Hf2Nb3H in I-4m2, No. 119 by anisotropic Eliashberg theory in PBEsol → superconducting temperature by anisotropic Eliashberg theory 8.8 K
LaOs2Ge2 in I4/mmm, No. 139 by anisotropic Eliashberg theory in PBEsol → superconducting temperature by anisotropic Eliashberg theory 0.1 K
LiCaCeIr3 in R3m, No. 160 by anisotropic Eliashberg theory in PBEsol → superconducting temperature by anisotropic Eliashberg theory 1.9 K